Calculated properties

Crystal, Case, Method, Remark, Initial-state contribution to the O 1s binding energy shift from the average over O atoms in the defect-free film [eV], Defect-induced initial-state shift in the O 1s binding energy of the same atom [eV]
InGaZnO₄ in the amorphous state, "O atom (bonded to 1 In, 1 Ga and 1 Zn; to 1 In, 1 Ga and 2 Zn without the defect; 3.21 Å from the defect) at an O vacancy holding two H (charge +2; as one H on metal and a hydroxyl; the missing O was bonded to 3 In and 1 Zn; nearest metals In at 1.8 Å, Zn at 2.0 Å, In at 2.4 Å, In at 2.6 Å and Ga at 3.5 Å)", r2SCAN, "not checked against measurements; a learned potential made the glass; includes a lasting rearrangement of the glass; without the cell's charged background, about 0.2 eV higher per unit of positive charge; with the core hole its sign may differ", -0.31, -0.35